| compound | case | method | remark | log10(k_f/s⁻¹) at 200 °C | log10(k_f/s⁻¹) at 300 °C | log10(k_f/s⁻¹) at 400 °C |
|---|---|---|---|---|---|---|
| dissociation of adsorbed RuOF₄ into adsorbed RuF₄ and O on CH₃-precovered Ru(0001) (5.9 CH₃ per nm²) | 1.02 nm² surface supercell | harmonic transition-state theory on r2SCAN+rVV10//rev-vdW-DF2 | the same calculation in rev-vdW-DF2 missed its lab check on clean surfaces' barriers; may be too fast, as any rise to the separated fragments isn't counted | 11.8 | 12.0 | 12.1 |